| Formula | Symmetry | Method | Result | measured |
|---|---|---|---|---|
| Sr8O | Fm-3m | DFT (r2SCAN) | formation energy -0.55 eV/atom | - |
| Ga1 La2 Pd1 | P21/m, No. 11 | DFT (r2SCAN) | formation energy -0.73 eV/atom | - |
| Hf1 N12 Y10 | I4/mmm, No. 139 | DFT (r2SCAN) | volume 14.6 Å³/atom | - |
| CaZr2O2 | R-3m | DFT (r2SCAN) | bulk modulus 152 GPa | - |
| tetragonal BaWO4 | - | hybrid DFT (HSE06) | calculated band gap 6.34 eV | - |
| Co2 O3 | R-3c, No. 167 | r²SCAN+U | magnetic moment 0.00 μB/atom | - |
| Bi1 O1 | R-3m, No. 166 | r²SCAN+rVV10 | formation energy -0.74 eV/atom | Bi1 O1 (phase not stated): formation enthalpy = -208.6 kJ/mol, or -1.081 eV/atom (298 K) |
| ThB2O5 | C2/c | r²SCAN0 | formation energy -3.25 eV/atom | - |
| Ni1 O4 Sc2 | P4122, No. 91 | r²SCAN+U | volume 11.7 Å³/atom | - |
| LaBiGa2O6 | Cmc21 | DFT (r2SCAN) | electronic permittivity by r2SCAN 4.80 | - |
| Mn4 N5 V1 | P63/mmc, No. 194 | DFT (r2SCAN) | bulk modulus 224 GPa | - |
| Al1 Ge2 Ir2 Pd1 Te3 | P21/c, No. 14 | r²SCAN+rVV10 | energy above competing phases 58 meV/atom | - |